Computed values

CsGaOTe (space group Pmm2) by PBEsol => density 4.993 g/cc, ⟨d_NN⟩ 2.373 angstrom, lattice parameter a 3.302 angstrom, lattice parameter b 4.996 angstrom, c-axis length 6.981 angstrom, ⟨d_NN⟩ (Te site, 2-fold coordination) 2.751 angstrom
Hf3Ge3N8 (space group P-6) by r2SCAN => density 7.043 g/cc, ⟨d_NN⟩ 1.902 angstrom, lattice parameter a 8.510 angstrom, c-axis length 3.254 angstrom, ⟨d_NN⟩ (Hf site, 4-fold coordination) 2.022 angstrom
AgGaS2 (space group P-6m2) by PBE+D3(BJ) => density 4.401 g/cc, ⟨d_NN⟩ 2.362 angstrom, lattice parameter a 3.782 angstrom, c-axis length 14.72 angstrom, ⟨d_NN⟩ (Ag site, 4-fold coordination) 2.459 angstrom; vs measured: AgGaS2 (chalcopyrite, I-42d): density = 4.72 g/cm³ (X-ray)
B2 MgLi (space group Pm-3m) by PBE => density 1.285 g/cc, ⟨d_NN⟩ 2.971 angstrom, lattice parameter a 3.431 angstrom, ⟨d_NN⟩ (Li site, 8-fold coordination) 2.971 angstrom